Calculated properties

| crystal | space group | system | theory | result |
|---|---|---|---|---|
| TaWTe4 | - | sheet | r²SCAN | electronic density of states near the Fermi level (within about 0.2 eV) 0.584 states/eV per atom |
| Mn6AlSnC2 | P4/mmm, no. 123 | - | LDA (VWN) | electronic density of states near the Fermi level (within about 0.2 eV) 0.774 states/eV per atom; near-EF spin polarization -39.46 %; largest on-site spin moment 1.089 μB |